Task: estimate the GGA-PBE result for MnO2 (manganese dioxide) (P4_2nm) (biaxial ε∥ = +1%, (001) plane) (remark: doubtful).
Answer: mh* (harmonic average over directions) 2.178 m_0

Q: What does r²SCAN give for ScLu2AlO6 (R3) (remark: doubtful)?
A: The mh* (harmonic average over directions) is 3.073 m_0.